Calculated properties

Compound & Symmetry & System & Method & Remark & Result \\
\hline
silicon carbodiimide nitride & Aea2, orthorhombic & tantalum-on-silicon substitution (Ta_{Si}) & HSE & - & distance from the Ta atom to its nearest neighbour, N (charge -2) 1.85 Å; displacement of the Ta atom from the lattice site (charge -2) 0.42 Å \\
NiSi2 & Fm-3m & dissolved Y, rich limits set by the pure elements or spontaneous vacancies, ignoring other compounds & optB86b-vdW on r²SCAN geometries & the same calculation in r2SCAN missed its lab check; this route is in doubt & equilibrium activation energy of diffusion by Ni vacancies, from its most stable site (Ni-rich) 6.71 eV; equilibrium activation energy of diffusion by Ni vacancies, from its most stable site (Si-rich) 4.25 eV \\
the reaction CH3CH2OH* → CH3CHOH* + H* on Ir(111) precovered with 2.5 Me-amd per nm² & - & 1.61 nm² cell, Me-amd: N,N'-dimethylacetamidinate & harmonic transition-state theory on r²SCAN+rVV10//rev-vdW-DF2 & the same calculation in rev-vdW-DF2 missed its lab check on clean surfaces' barriers & log10 of the forward rate constant in s⁻¹ (200 °C) 5.8; log10 of the forward rate constant in s⁻¹ (300 °C) 7.0; log10 of the forward rate constant in s⁻¹ (400 °C) 7.8; log10 of the backward rate constant in s⁻¹ (300 °C, per site at unit coverages) 5.5 \\
Si_2O≡Si• dangling bond with added OH, near the SiO2/Si(001) interface & - & 1.3 Å into the Si from interface 1 & r²SCAN & one site in one model; shallow levels aren't counted; a lower structure may be missing; its depth differs with its charge & stable charge across the gap of Si 0.00 e \\
TS of the protolysis AlH(CH3O)(CH3)(g) + CH3OH(g) → AlH(CH3O)2(g) + CH4(g) & - & singlet path & ωB97X-D3(BJ) & - & H-C distance (forming bond) 1.47 Å; H-C Mayer bond order (forming bond) 0.39 \\
CH3C(CH3)OH* → CH3C(CH2)OH* + H* on Pt(111) & - & - & optB88-vdW//rev-vdW-DF2 & not checked against measurements & reaction energy (each species adsorbed separately) -0.11 eV \\
dissociation of HF* into F* and H* on the Al-terminated ZrAl3(110) surface of the D0₂₃ phase & - & - & harmonic transition-state theory on optB88-vdW//rev-vdW-DF2 & the same calculation in rev-vdW-DF2 missed its lab check on barriers & log10 of the forward rate constant in s⁻¹ (200 °C) 12.5; log10 of the forward rate constant in s⁻¹ (300 °C) 12.5; log10 of the forward rate constant in s⁻¹ (400 °C) 12.4; log10 of the backward rate constant in s⁻¹ (300 °C, per site at unit coverages) -4.3; log10 of the reaction probability per collision from the gas (300 °C) -0.1 \\
non-crystalline In–Ga–Zn oxide with [In]:[Ga]:[Zn] = 1:1:4 & - & Zn atom (bonded to 4 O; 3.51 Å from the defect) at interstitial H (charge -1; as a hydroxyl; nearest metals Zn at 2.5 Å, In at 2.6 Å, Zn at 2.9 Å, In at 2.9 Å and Zn at 3.4 Å) & HSE06 on r²SCAN geometries & such values missed their lab check; a learned potential made the glass; metals trap two of the electrons, and in HSE06 such forms are almost never as stable as charge +1; includes a lasting rearrangement of the glass & quadrupole coupling C_Q of ⁶⁷Zn 46.3 MHz \\
diffusion of the interstitial Cl along the Σ7 (21-30) twin boundary in WC-type TaN & - & - & r²SCAN & not checked against measurements & migration barrier (along [0001]) 3.00 eV \\
wurtzite aluminum nitride & P63mc, hexagonal & nitrogen-boron pair (N_{i}–B_{Al}), charge +1, Cs symmetry, local vibrational mode: the highest of 2, mainly a stretch of N-N & r²SCAN & the ground state's spin is unsure & share of the mode's kinetic energy (on the defect's N) 0.51; share of the mode's kinetic energy (on an N 1.28 Å from the defect's N) 0.49; angle of the motion from the c axis (for the defect's N) 64 degrees \\
wurtzite GaN alloyed with Li and Nb at 16.7% and 16.7% of the cation sites, respectively & - & stress-free, one quasi-random Ga32Li8Nb8N48 cell, uniform polarization reversal through the layered hexagonal structure & HSE06 on r²SCAN+rVV10 geometries & a structure has almost no gap, so the k-mesh may be too coarse & calculated band gap (at the transition state) 0.46 eV \\
individual In atom on an uncovered RuAl(110) substrate & - & - & transition-state theory on r²SCAN+rVV10 with rev-vdW-DF2's prefactor & this method missed its lab check on barriers; the program warned about an electronic state; the slab's magnetism may be an artefact & rate per path of hopping in the second easiest direction (25 °C) 12 s⁻¹; rate per path of hopping in the second easiest direction (100 °C) 2200 s⁻¹; rate per path of hopping in the second easiest direction (250 °C) 880000 s⁻¹; rate per path of hopping in the second easiest direction (400 °C) 2.4e+07 s⁻¹ \\
one Se atom on freestanding O-doped porous graphene (one C₆ ring removed, O substituting for the 6 rim atoms) & - & - & HSE06-D3(BJ) on r²SCAN+rVV10 geometries & barely checked against measurements & binding energy (at its deepest site, against the free atom, positive if bound) 1.16 eV \\
Si(CH3)3(N(C(CH3)(NCH3))(CH3))(ads) → Si(CH3)2(N(C(CH3)(NCH3))(CH3))(ads) + CH3(ads) on Co(0001) & - & - & r²SCAN+rVV10//rev-vdW-DF2 & the same calculation in rev-vdW-DF2 missed its lab check & activation barrier from the adsorbed reactant 0.79 eV; energy of the transition state relative to the gas-phase reactant -0.88 eV \\
V_O defect in the Ti3AlC(001)–m-HfO2(001)–Ti3AlC(001) sandwich & - & 4.3 Å from the electrode's outer plane at interface 2, in the monoclinic HfO2, at a site bonded to 4 Hf, 7.5×10¹³ per cm² & r²SCAN & one site in one model; unstable Bader basins & number of Bader electrons that the electrode gains from the defect -0.04 \\
gaseous ClO3 & - & name: chlorine trioxide & binary-encounter-Bethe (BEB) theory on G0W0 levels//ωB97X-D3(BJ) & not checked against measurements & total electron-impact ionization cross section at 15 eV 0.245 Å²; total electron-impact ionization cross section at 20 eV 1.30 Å²; total electron-impact ionization cross section at 30 eV 3.44 Å²; total electron-impact ionization cross section at 50 eV 5.70 Å²; total electron-impact ionization cross section at 70 eV 6.57 Å²; total electron-impact ionization cross section at 100 eV 6.86 Å² \\
alpha-Al2O3 & R-3c & Co on Al's site, charge -1, spin 3/2, about C3 symmetry, nucleus: Al with 6 O at 1.81 to 1.99 Å, 3.18 Å from the atom with the most spin, mean of 3 alike & PBEsol on HSE06 geometries & - & quadrupole coupling eQVzz/h of ²⁷Al -3.82 MHz; net spin on the atom (in its Voronoi cell) 0.001 electrons \\
clean Si(001)-2×1, strained by +1.5% in its plane & - & reaction Al (second layer) + Si (top layer) → Al (top layer) + Si (second layer) (direct exchange between the top two layers; the two bonded atoms swap places directly, with no adatom or vacancy to help), 2.44 nm² cell & rev-vdW-DF2//r²SCAN+rVV10 & not checked against measurements; a bare dimer is flat rather than buckled in some state; on this stretched face a flat dimer may be lower & reverse barrier (largest rise from a minimum to a saddle) 1.82 eV \\
CNH* → NH* + C* step on the Si-terminated (210) surface of HfSi (axes b < c < a) & - & - & harmonic transition-state theory on RPBE//rev-vdW-DF2 & the surface itself rearranges; a much lower path may exist & log10 of the forward rate constant in s⁻¹ (200 °C) -0.5; log10 of the forward rate constant in s⁻¹ (300 °C) 1.9; log10 of the forward rate constant in s⁻¹ (400 °C) 3.5; log10 of the backward rate constant in s⁻¹ (300 °C, per site at unit coverages) -2.6 \\
w-ZnO:Ca with Ca at 25% of cation sites & - & (0001) film at -1% biaxial strain, one quasi-random Zn36Ca12O48 cell, uniform polarization reversal through the layered hexagonal structure & r²SCAN+rVV10 & - & mean travel of the anions relative to the cations 1.196 Å; effective charge of an anion over its travel -2.00 e \\
gas-phase addition MoO2(acac)2 + Si2H6 → Mo(SiH3O)2(acac)2 & - & acac: acetylacetonate & r²SCAN-D4//ωB97X-D3(BJ) & not checked against measurements & reaction enthalpy at 298 K -192.8 kJ/mol \\
Zn-doped zinc-blende BeO (50% of cations replaced) & - & stress-free, one quasi-random Be24Zn24O48 cell & GGA-PBEsol & not checked against measurements & energy relative to the wurtzite phase 6.0 meV per formula unit \\
diffusion of the pair of substitutional Al and a vacancy on Si sites in bulk MnP-type NiSi & - & - & RPBE & not checked against measurements & migration barrier 1.34 eV \\
tungsten & Pm-3n, cubic & vacancy-mediated palladium diffusion, on W's site, paired with a vacancy of W & RPBE on r²SCAN geometries & not checked against measurements & migration barrier (in all three dimensions) 3.09 eV; top of the highest hop in which the guest moves (above the lowest guest-vacancy pair) 2.29 eV; solute-vacancy binding energy (positive if they attract) 0.32 eV \\